When Ca2TiVO6 (P4/mmm) is calculated with DFT (LDA), the density of states within about 0.2 eV of the Fermi energy is 0.262 states/eV per atom, the spin polarisation near the Fermi level is 26.05 % and the maximum local spin moment is 0.364 Bohr magnetons.

When VN (F-43m) is calculated with DFT (PBEsol), the density of states within about 0.2 eV of the Fermi energy is 0.949 states/eV per atom and the mean Fermi speed is 2.537 10⁵ m/s.

We ran PBE+SOC on PbMoO3 (No. 221) (at 20 GPa) and found that its density of states within about 0.2 eV of the Fermi energy is 0.400 states/eV per atom.

We ran DFT (PBEsol) on TiPt2NiSi4 (No. 6) and found that its density of states within about 0.2 eV of the Fermi energy is 0.582 states/eV per atom.

When MgNiZn (No. 74) (-2.25% axial strain along [100] at fixed cross-section) is calculated with DFT (PBE), the density of states within about 0.2 eV of the Fermi energy is 0.422 states/eV per atom.

We ran DFT (PBEsol) on lithium osmate (No. 167) ((10-10) biaxial strain, ε = -1.5%) and found that its density of states within about 0.2 eV of the Fermi energy is 0.509 states/eV per atom, its E(ε) − E(0) is 3.871 meV atom⁻¹ and its mean in-plane stress (negative in compression) is -4.188 GPa.

When Au2Ag (P63/mmc) (on the lattice of Au2Cu) is calculated with DFT (LDA), the density of states within about 0.2 eV of the Fermi energy is 0.256 states/eV per atom.

When HfSnSe2Te2 (No. 6) (ε_biax = +2.4% in the (100) plane, all other strains zero) is calculated with DFT (LDA) (remark: doubtful), the density of states within about 0.2 eV of the Fermi energy is 0.305 states/eV per atom.